Calculated properties

We ran r²SCAN on V substituting for Si in Ta2Si [I4/mcm] (1 in 8) and found that its substitution energy is 2.20 eV.
We ran PBEsol on copper on the gold site (CuAu) in hexagonal Ag6AuPd [P-6m2] (1 out of 6) and found that its substitution energy is 0.49 eV.
We ran DD-r2SCANH on the neutral bismuth vacancy (VBi) (site 1 of 2) in tetragonal Bi2Mg2RbCs [P4mm] (supercell of 24 atoms) (remark: doubtful) and found that its total spin magnetic moment of the cell is 1 Bohr magnetons.
We ran r²SCAN on the (110) face of cubic Pd2ZrMg [Fm-3m] (4.6 Å thick layer) and found that its density of states within about 0.2 eV of the Fermi energy is 0.778 states/eV per atom.
We ran PBEsol on neutral helium in an interstitial position (He_i) in rhombohedral Pt3IrSb8 [R-3] (24-atom cell, chemical potentials of the pure elements) and found that its ΔEf is 1.96 eV.
We ran r²SCAN on the neutral sulfur vacancy (VS) (site 1 of 2) in rhombohedral Zn4HgS2Te3 [R3m] (40-atom cell, chemical potentials of the pure elements) and found that its ΔEf is 3.88 eV.
We ran HISS on the neutral iridium vacancy (VIr) (next to 2 Fe, 8 Ir and 2 Pt) in tetragonal PtIr6Fe [P4/mmm] (supercell of 32 atoms) and found that its density of states within about 0.4 eV of the Fermi energy is 0.601 states/eV per atom, its electron spin polarization in an energy window around EF is 2.79 % and its maximum local spin moment is 3.728 Bohr magnetons.
When the (10-10) face of C14 V2Zr (4.5 Å thick layer) is calculated with vdW-DF2, the density of states within about 0.2 eV of the Fermi energy is 1.410 states/eV per atom.